Calculated properties

In4HgTe3 (P2/c), neutral indium vacancy (V_{In}) (next to 1 Hg and 5 Te), 32-atom host supercell, chemical potentials taken from the elemental phases
functional: LDA
remark: doubtful: it includes the strain energy of another functional's geometry
formation energy: 0.91 eV